First-principles data

Crystal & Symmetry & System & Method & Remark & Result \\
\hline
orthorhombic scandium indium nitride (Sc$_3$InN$_4$) & Cmmm & uniaxial [001] strain of +2% & HSEsol & - & theoretical lowest direct band-gap energy E$_{dir}$ 1.744 eV \\
W5S6Se4 & Cm & -2.4% biaxial strain in the (001) plane & r2SCAN+D3(BJ) & - & electron band mass 0.53 mₑ \\
orthorhombic Sm$_5$Fe$_2$Bi$_6$ intermetallic & Pbam & - & PBE & - & formation energy per atom -0.47 eV/atom \\
rhombohedral PbSiP$_2$ & R3m & under 1 GPa pressure & LDA & - & V/N 24.3 Å³/atom \\
monoclinic Hf$_2$GeSiO$_8$ & C2/m & - & HSEsol & - & theoretical band gap 3.25 eV \\
trigonal AuCuSn$_2$ intermetallic & P3m1 & biaxially strained by -2.4% in the (0001) plane & optB88-vdW & doubtful & strain energy 10.98 meV per atom \\
monoclinic AuIn$_2$Sn$_2$ intermetallic & C2/c & uniaxial [001] strain of +1.2% & r2SCAN & - & mean density of states in a window of roughly ±0.2 eV centred on E$_F$ 0.402 states/eV per atom; uniaxial stress (+ tensile, − compressive) 0.323 GPa \\
monoclinic HfSn$_2$SiO$_8$ & C2 & - & PBE & - & formation energy per atom -2.16 eV/atom \\
monoclinic indium gallium nitride (InGa$_5$N$_6$) & Cm & uniaxial [001] strain of +2% & GLLB-SC & - & directionally averaged hole effective mass (harmonic mean) 0.460 mₑ \\
tetragonal strontium titanium ruthenium oxide (Sr$_2$TiRuO$_6$) & I4/m & biaxially strained by -2.4% in the (100) plane & PBE & - & spin polarisation in the vicinity of the Fermi level -68.47 %; largest local magnetic moment (spin contribution) 1.357 μ_B; average of the two in-plane principal stresses (tension taken as positive) -8.387 GPa \\
monoclinic mercury zinc selenide (Hg$_2$ZnSe$_3$) & C2 & - & PET-OMat-S (machine-learned potential) & - & V/N 27.2 Å³/atom \\
orthorhombic In$_3$PAsSb & Imm2 & biaxially strained by -0.75% in the (100) plane & PBE & - & strain energy 0.974 meV per atom; average of the two in-plane principal stresses (tension taken as positive) -0.696 GPa \\